First-principles data

cubic LiScPtAl in No. 216 by DFT-r2SCAN => calculated energy band gap 0.00 eV
monoclinic CuBr2·4H2O in No. 14 by DFT-HSE06 => calculated energy band gap 2.87 eV
rhombohedral Pb4SnTeS4 in No. 160 by DFT-HSE06 => calculated energy band gap 0.63 eV
orthorhombic YAl2CmO6 in No. 44 by DFT-HSE06 => calculated energy band gap 5.04 eV
Rb2BaCdSb2 in Pmc21 by DFT-HSE06 => calculated energy band gap 0.73 eV
AgScTe2 in P-4m2 by r²SCAN+rVV10 => calculated energy band gap 1.56 eV
monoclinic Mg2FeTaO6 in No. 11 by DFT-HSE06 => calculated energy band gap 3.68 eV
RbBaPaO4 in I4mm by DFT-HSE06 => calculated energy band gap 5.21 eV